DFT results

HfCoSi (space group F-43m) by DFT (LDA) → electronic DOS in a window of about ±0.2 eV centered on the Fermi energy 1.673 states/eV per atom, ⟨v_F⟩ 1.633 10⁵ m/s, spin polarisation in the vicinity of the Fermi level -12.45 %, maximum spin magnetic moment on a single atom 0.307 Bohr magnetons
TaCo2 (space group Fd-3m) by DFT (LDA) → electronic DOS in a window of about ±0.2 eV centered on the Fermi energy 1.489 states/eV per atom
YScAlN3 (space group C2/m) by DFT-PBE → shortest bond length from Y to its first coordination sphere 2.320 Å, longest center-to-vertex distance in the Y coordination polyhedron 2.425 Å
Bi3As5O12 (space group P1) by r²SCAN+D3(BJ) (remark: doubtful) → reciprocal of the direction-averaged inverse hole effective mass 3.140 m_0
NaAgGeS3 (space group P21) by PET-MAD-S 1.6 (machine-learned potential) → enthalpy of formation -0.65 eV atom⁻¹
CdPb3O4, two-dimensional structure, +2.4% in-plane biaxial strain by DFT (LDA) → computed minimum direct energy gap 1.661 eV
MoReSe4 (space group P-6m2) by PBE+D3(BJ) → cell volume per atom 19.3 A^3/atom
θ-tantalum nitride (space group P-6m2), ε = +2.4% along [1-100], all other strain components zero by DFT-PBEsol (remark: without LO-TO splitting) → highest-frequency Γ mode without LO–TO splitting 531 cm^-1
YScInN3 (space group P3m1), +3.6% shear strain between [11-20] and [0001] by DFT (r2SCAN) → lowest ω_opt(Γ) (< 0 if imaginary) 98.10 cm^-1
La2TiGaO6 (space group P4/mmm) by DFT-PBEsol → enthalpy of formation -2.99 eV atom⁻¹
MgHo2Fe2 (space group P4/mbm) by DFT-PBE → length of lattice vector a 7.200 Å, c 3.996 Å
HfSi4C5 (space group I-4) by GLLB-SC → reciprocal of the direction-averaged inverse hole effective mass 1.436 m_0
BaPtZnGa (space group R3m) by DFT-PBEsol → enthalpy of formation -0.57 eV atom⁻¹
MoSn2 (space group P6222), under biaxial strain of +1.6% in the (0001) plane by DFT (r2SCAN) → lowest ω_opt(Γ) (< 0 if imaginary) 82.95 cm^-1
PbZnSTe (space group Pmmn) by PET-OMAD-S (machine-learned potential) → enthalpy of formation -0.35 eV atom⁻¹
Nb2CS MAX phase by r²SCAN+rVV10 → computed band gap E_g 0.00 eV; vs experiment: band gap 0 eV (a metal, no gap)
LiNiAl2 (space group Fm-3m), at a pressure of 4 GPa by DFT-PBE → cell volume per atom 12.3 A^3/atom
SnO, sheet, +1% biaxial strain in its plane by PET-OMAD-S (machine-learned potential) → lowest ω_opt(Γ) (< 0 if imaginary) 107.8 cm^-1
Ba2YGaS5 (space group Cmc21), under biaxial strain of -1.5% in the (010) plane by MACE-MPA-0+D3(BJ) (machine-learned potential) → cell volume per atom 25.7 A^3/atom
AuGaNBr (space group R3m) by DFT-PBEsol → electronic DOS in a window of about ±0.2 eV centered on the Fermi energy 0.366 states/eV per atom
PdPtS2 (space group P-3m1) by MACE-MPA-0 (machine-learned potential) → cell volume per atom 16.9 A^3/atom
delafossite silver indium oxide (space group R-3m), under biaxial strain of -2.4% in the (10-10) plane by DFT-PBEsol → lowest ω_opt(Γ) (< 0 if imaginary) 81.80 cm^-1
IrNi2Cu (space group I4/mmm) by DFT-PBE → cell volume per atom 12.1 A^3/atom
ordered AlP0.5As0.5 (space group P3m1), under uniaxial strain of +1.5% in the [11-20] direction by DFT (r2SCAN) → lowest ω_opt(Γ) (< 0 if imaginary) 52.32 cm^-1, average electronic part of the relative permittivity 7.807, long-wavelength refractive index n_∞ averaged over polarisation directions 2.794